Calculated properties

Formula & System & Theory & Remark & Mean effective coordination number of Sc & Mean bond length of Sc [Å] & Mean Bader charge of Sc [e] & Shortest distance from Sc to Sc [Å] & Shortest distance from Sc to O vacancy [Å] & Mean change in the bond vectors far from the dopants [Å] \\
\hline
free-standing (001) slab of polar orthorhombic (Pca21) Hf$_{0.5}$Zr$_{0.5}$O$_{2}$ with 6 cation layers & c as polar axis, alternating Hf and Zr planes, 1×2 cell, positive face terminated by 2 OH⁻ and negative face by 2 H⁺, 2 Sc for Hf with 1 O vacancy per cell of 53 Å², dopants in the outermost cation layer on the positive side & r2SCAN+rVV10 & not checked against measurements; includes a lasting rearrangement of the host & 4.8 & 2.067 & 2.09 & 3.63 & 2.26 & 0.01 \\